compound; symmetry; case; functional; remark; result
Co21NiPt2; Immm; -; DFT-r2SCAN; -; volume 11.3 Å³/atom
CuNi4Se8; F-43m; -; AM05; -; calculated band gap 0.00 eV
CoNiO4Zn; Imma; 5 GPa; DFT-PBEsol; -; calculated band gap 0.00 eV
AlCoNiSi2; P2/c; -; DFT-HSE06; doubtful: it includes the strain energy of another functional's geometry; formation energy -0.45 eV/atom
Rh7Zn; Fm-3m; -; r²SCAN+SOC; -; volume 13.7 Å³/atom
CuO8Zn7; P4/mmm; -; DFT-PBEsol; -; bulk modulus 189 GPa
W2InC; P63/mmc; -; DFT-r2SCAN; -; formation energy 0.23 eV/atom
Cd5Cu4Mn; P4/mmm; -; DFT-PBEsol; -; volume 15.7 Å³/atom